Calculated properties

| Compound | Symmetry | System | Functional | Remark | Result | measured |
|---|---|---|---|---|---|---|
| Aurivillius-phase SBT (311) | Cmc21, No. 36 | - | r2SCAN meta-GGA | - | surface energy 1.01 J/m² | - |
| WAs2Te2 | P3m1 | temperature: 300 | Boltzmann equation in r2SCAN+rVV10 | - | mean lattice thermal conductivity in r2SCAN with dispersion forces at 300 K 16.6 W/(m K); lattice thermal conductivity in its worst direction at 300 K by the Boltzmann equation in r2SCAN 0.34 W/(m K); ratio of the best direction's lattice thermal conductivity to the worst's at 300 K by the Boltzmann equation in r2SCAN 72.13; mean width of the phonons, as a share of their frequency, at 300 K by the Boltzmann equation in r2SCAN 0.40 %; share of the lattice thermal conductivity that is tunnelling between modes at 300 K by the Boltzmann equation in r2SCAN 0.00 % | - |
| rhombohedral CdGa30P30S | R3, No. 146 | without spin polarization | r2SCANh | - | energy of formation -0.55 eV per atom | - |
| rhombohedral Mg5Zn3Se16 | R-3, No. 148 | - | r2SCAN meta-GGA | - | computed band gap 1.67 eV | - |
| Ni14O15 | C2/m | double counting: following, bands: r2scan, kelvin: 600 | r2SCAN+DMFT at 600 K, paramagnetic, with an assumed rate for phonons | - | resistivity at 600 K by DMFT 396 μΩ cm | - |
| triclinic PbAl9P9Te2S36 | P1, No. 1 | - | HSE06 hybrid DFT | - | computed least direct gap 1.72 eV | - |
| orthorhombic MnFeNi2B3 | Pnma, No. 62 | - | r2SCAN meta-GGA | - | energy of formation -0.28 eV per atom | - |
| hexagonal BaPdO3 (10-10) | P63/mmc, No. 194 | - | r2SCAN+rVV10 | - | surface energy 1.01 J/m² | - |
| monoclinic hafnium tungstate | C2/c, No. 15 | - | HSE06 hybrid DFT | - | computed least direct gap 4.85 eV; density 7.71 g/cm³; energy above competing phases 28 meV/atom | - |
| hexagonal Rb2Cu2SeS | P-6m2, No. 187 | - | r2SCAN+rVV10 | - | net moment 0.00 μB per atom | - |
| Ta3NbS8 | Imm2 | - | vdW-DF-cx | - | density 6.60 g/cm³; energy above competing phases 2 meV/atom; states at Fermi level 0.77 per eV per atom | - |
| tetragonal zinc germanium arsenide | P-4m2, No. 115 | temperature: 300 | r2SCAN meta-GGA | - | share of the heat-carrying phonons' scattering that is by four-phonon collisions at 300 K by the Boltzmann equation in r2SCAN 9.8 %; free path beyond which half of the heat is carried at 300 K by the Boltzmann equation in r2SCAN 194.9 nm | - |
| hexagonal KNbS2 | P-6m2, No. 187 | - | r2SCAN+rVV10 | - | bulk modulus 80 GPa | - |
| Ru2ZrSi | Fm-3m | temperature: 300 | r2SCAN meta-GGA | - | lattice thermal conductivity along c at 300 K by the Boltzmann equation in r2SCAN 16.15 W/(m K) | - |
| monoclinic ZrSnO4 | P2/c, No. 13 | - | r2SCAN meta-GGA | - | energy of formation -2.77 eV per atom | - |
| tetragonal BeInGaSnAs4 (102) | I-4, No. 82 | - | r2SCAN meta-GGA | - | surface energy 0.74 J/m² | - |
| monoclinic Cs4Te3S3 (111) | P21/m, No. 11 | - | r2SCAN+rVV10 | - | surface energy 0.27 J/m² | - |
| monoclinic CsTaI6 | C2/c, No. 15 | - | r2SCAN+rVV10 | - | shear modulus 8 GPa; Young's modulus 21 GPa | - |
| tetragonal CdIn | I41md, No. 109 | wavelength: 633, thickness: 10 | GGA-PBEsol | - | mean absorption of a small sphere in water from 400 to 700 nm 5.1 μm² per μm³; mean absorption of a small sphere in water from 700 to 1350 nm 1.4 μm² per μm³; mean ε2 of the transitions between bands from 800 to 2500 nm 67.5 | - |
| tetragonal Na3NdBi | P4/nmm, No. 129 | - | r2SCAN meta-GGA | - | volume 38.4 Å³ per atom | - |
| SnTc2O8 | P-3 | - | vdW-DF3-opt2 | - | density 3.60 g/cm³; energy above competing phases 114 meV/atom | - |
| cubic ZrIrSb | F-43m, No. 216 | carriers: holes | PBEsol, with the gap widened to HSE06's | - | electronic permittivity with the gap widened to HSE06's 13.6; static permittivity with the gap widened to HSE06's 19.6 | - |
| cubic zinc(II) oxide | F-43m, No. 216 | temperature: 300, grain: 20 | r2SCAN meta-GGA | - | lattice thermal conductivity in its best direction at 300 K by the Boltzmann equation in r2SCAN 53.01 W/(m K); mean lattice thermal conductivity with one isotope of each element at 300 K by the Boltzmann equation in r2SCAN 59.56 W/(m K); share of the heat-carrying phonons' scattering that is by four-phonon collisions at 300 K by the Boltzmann equation in r2SCAN 13.8 %; free path beyond which half of the heat is carried at 300 K by the Boltzmann equation in r2SCAN 123.1 nm; lattice thermal conductivity along a at 300 K by the Boltzmann equation in r2SCAN 53.01 W/(m K); lattice thermal conductivity along b at 300 K by the Boltzmann equation in r2SCAN 53.01 W/(m K) | ZnO (wurtzite, P63mc): thermal conductivity 60 W/(m K) (in the basal plane) |
| orthorhombic Gd2W2MoO12 | P212121, No. 19 | - | HSE06 hybrid DFT | without LO-TO splitting | top optical phonon 1028 cm⁻¹ | - |
| trigonal BiSnTe | P-3m1, No. 164 | - | r2SCAN meta-GGA | - | bulk modulus 44 GPa | - |
| trigonal PbSn2S6 | P-31m, No. 162 | - | HSE06+D3 | - | volume 22.2 Å³ per atom | - |
| hexagonal NbC8 | P6/mmm, No. 191 | - | linear response in PBEsol | - | electron-phonon coupling λ 0.50 | - |
| orthorhombic NH4AlGeO4 | Pna21, No. 33 | - | G0W0 from r2SCAN (with r2SCAN's spin-orbit coupling added) | - | computed least direct gap by G0W0 with spin-orbit coupling 7.40 eV | - |
| rhombohedral LiNbWO6 | R3, No. 146 | - | r2SCAN meta-GGA | - | net moment 0.00 μB per atom | - |
| rhombohedral CaMg3Cu20CdZn15 | R3m, No. 160 | wavelength: 633, thickness: 10 | r2SCAN meta-GGA | - | least plasma energy over polarisations 5.42 eV; ratio of the second-greatest to the greatest of the three principal plasma energies 1; reflectance at 633 nm 74 %; plasmonic quality −ε1/ε2 at 633 nm 1.54; lightness L* 81; redness a* 9 | - |
| rhombohedral MgSb2(BF4)2F6 | R3, No. 146 | - | r2SCAN+rVV10 | - | shear modulus 10 GPa; Young's modulus 26 GPa | - |
| orthorhombic W2MoReC4 | Amm2, No. 38 | - | r2SCAN meta-GGA | - | shear modulus 301 GPa; Young's modulus 724 GPa | - |